Q: What does DFT (PBE) give for Mg14CdSb (P-6m2)?
A: The energy of formation is -0.05 eV per atom.

Q: What does PBE+D3(BJ) give for Au1 Ga1 S1 Se1 (Pmm2)?
A: The energy of formation is -0.08 eV per atom.

Q: What does PBE+D3 give for Cu1 O6 Sn2 Zn1 (R3)?
A: The energy of formation is -1.23 eV per atom.

Q: What does PET-OMat-S+D3(BJ) (machine-learned potential) give for Ga1 In2 N5 Sc2 (Cm)?
A: The energy of formation is -0.78 eV per atom.